| Crystal | Space group | Case | Method | Energy in LDA above the mixture of its competing phases [meV per atom] |
|---|---|---|---|---|
| Ba₃Cu₄Si₂ | Cmmm, #65 | compare: mixture | LDA against the same mixture relaxed again | 132 |
| Ba5BeTa24O66 | P1 | compare: mixture | LDA against the same mixture relaxed again | 4 |
| CdI | P3̄m1, #164 | compare: mixture | LDA against the same mixture relaxed again | 69 |
| Mn₃AlC | Pm3̄m, #221 | compare: mixture | LDA against the same mixture relaxed again | -75 |